Calculated properties

HSE06 predicts that the Ca–Ti complex (CaZr–TiZr) in m-zirconium oxide (lowest-energy configuration for each charge state) (remark: the pair may not be bound; the supercell may bias an open shell's anisotropy; not checked against measurements) has a ΔE^f (q = -3, EF = Ev, hydrostatic, ΔV/V0 = -1.5%) of 159 meV, a ΔE^f (q = -3, EF = Ev, hydrostatic, ΔV/V0 = +1.5%) of -125 meV, a formation enthalpy change of the defect in charge state -3 with -2% equibiaxial strain in the (001) plane, Fermi energy at the valence-band edge of 512 meV, a formation enthalpy change of the defect in charge state -3 with +2% equibiaxial strain in the (001) plane, Fermi energy at the valence-band edge of -385 meV, a strain-induced shift in formation energy for charge state q = -3 with EF at the valence band maximum, uniaxial stress along [100], ε = -1% of 150 meV and a strain-induced shift in formation energy for charge state q = -3 with EF at the valence band maximum, uniaxial stress along [100], ε = +1% of -151 meV.

HSE06 gives the C–Sc complex (CO–ScHf) in o-hafnium dioxide [Pca21, no. 29] (lowest-energy configuration for each charge state) (remark: the supercell may bias an open shell's anisotropy; not checked against measurements) a ΔE^f (q = +2, EF = Ev, hydrostatic, ΔV/V0 = -1.5%) of 93 meV, a ΔE^f (q = +2, EF = Ev, hydrostatic, ΔV/V0 = +1.5%) of -107 meV, a formation enthalpy change of the defect in charge state +2 with -2% equibiaxial strain in the (001) plane, Fermi energy at the valence-band edge of 216 meV, a formation enthalpy change of the defect in charge state +2 with +2% equibiaxial strain in the (001) plane, Fermi energy at the valence-band edge of -262 meV, a strain-induced shift in formation energy for charge state q = +2 with EF at the valence band maximum, uniaxial stress along [100], ε = -1% of 20 meV and a strain-induced shift in formation energy for charge state q = +2 with EF at the valence band maximum, uniaxial stress along [100], ε = +1% of -24 meV.

HSE06 predicts that the F–Ga complex (FO–GaAl) in alpha-aluminium oxide [R-3c, no. 167] (lowest-energy configuration for each charge state) (remark: not checked against measurements) has a ΔE^f (q = +1, EF = Ev, hydrostatic, ΔV/V0 = -1.5%) of 108 meV, a ΔE^f (q = +1, EF = Ev, hydrostatic, ΔV/V0 = +1.5%) of -106 meV, a formation enthalpy change of the defect in charge state +1 with -2% equibiaxial strain in the (001) plane, Fermi energy at the valence-band edge of 291 meV, a formation enthalpy change of the defect in charge state +1 with +2% equibiaxial strain in the (001) plane, Fermi energy at the valence-band edge of -80 meV, a ΔE_form (-1% strain, uniaxial stress ∥ [100], q = +1, EF at VBM, most stable orientation) of 38 meV and a ΔE_form (+1% strain, uniaxial stress ∥ [100], q = +1, EF at VBM, most stable orientation) of -42 meV.

HSE06 gives B on Si's site next to P on Si's site in HfSiO4 [I41/amd] (in its lowest form at each charge) (remark: not checked against measurements) a ΔE^f (q = 0, hydrostatic, ΔV/V0 = -1.5%) of -193 meV, a ΔE^f (q = 0, hydrostatic, ΔV/V0 = +1.5%) of 179 meV, a strain-induced shift in formation energy under -2% in-plane biaxial strain on (001), charge state q = 0 of -224 meV, a strain-induced shift in formation energy under +2% in-plane biaxial strain on (001), charge state q = 0 of 103 meV, a formation enthalpy change of the defect in charge state 0 with uniaxial loading along [100] to -1% strain, preferred orientation of -46 meV and a formation enthalpy change of the defect in charge state 0 with uniaxial loading along [100] to +1% strain, preferred orientation of 30 meV.